First-principles data

Formula; Theory; Remark; Em(Re_Ru–V_Ru) along [1-210] [eV]; Em(Re_Ru–V_Ru) along [10-1-1] [eV]
Re diffusion along the (10-12)[1-210] symmetric tilt grain boundary in hcp Ru; DFT (PBEsol); the same calculation in r2SCAN missed its lab check; 2.36; 2.79